optB88-vdW predicts that cadmium replacing zinc in B1 ZnO (substituted fraction x = 1/16) (remark: doubtful: it includes the strain energy of another functional's geometry) has a substitution energy E_sub of 0.93 eV.
HSE06 hybrid DFT gives HfTi₄C₅ in No. 87 a calculated VBM–CBM gap of 0.00 eV.
HSE06 hybrid DFT predicts that a neutral vacant lanthanum site in La₂Zn₄GaAl₃ in No. 115 (30-atom supercell, referenced to the pure elements) (remark: doubtful: it includes the strain energy of another functional's geometry) has an E_form of 4.77 eV.
DFT (PBEsol) predicts that Mn₄Rh₄Co₃IrSi₄ in No. 215 has a N(E) within ~0.4 eV of EF of 0.463 states/eV per atom, a spin polarization near the Fermi level of 12.23 %, a highest spin magnetic moment among all atomic sites of 3.378 μ_B and an energy of mixing ΔE_mix (reference states: MnRhCoSi and MnRhIrSi, both in space group F4̄3m) of 0.628 meV per atom.
r2SCAN meta-GGA predicts that the (001) facet of Au₅Ag₆Zn in No. 71 (12.0 Å thick layer) has a calculated VBM–CBM gap of 0.00 eV.
HSE06 hybrid DFT predicts that sulfur replacing selenium in Ga₂Se₂Te in No. 109 (substituted fraction x = 1/12) has a calculated largest energy gap near the Fermi level of 2.603 eV and a calculated ε(lowest unoccupied) − ε(highest occupied) of 2.603 eV.
DFT (PBEsol) gives SrCu₂SiS₄ in No. 121 a volume of 19.2 Å^3/atom.
r²SCAN0 gives the neutral ruthenium self-interstitial in Ba₂RuN₂ in No. 139 (25-atom host supercell) (remark: doubtful: the moment doesn't fit the electron count, so bands are partly filled on this k-mesh) a calculated ε(lowest unoccupied) − ε(highest occupied) of 0.000 eV, a net μ_spin per cell of 3.5 μ_B and a highest spin magnetic moment among all atomic sites of 0.839 μ_B.